With r2SCAN+rVV10 shifted to the HSE06 gap, we obtain for TlHgICl2 (P21/m) a direct absorption edge (α = 1 μm⁻¹) of 3.56 eV, a calculated absorption onset energy minus bandgap of 0.17 eV, a direct absorption edge (α = 10 μm⁻¹) of 3.89 eV, a direct absorption coefficient at 589 nm of 0.00 per μm and an ideal solar conversion efficiency of a 0.5 micron thick PV cell without phonon-assisted absorption of 1.0 %.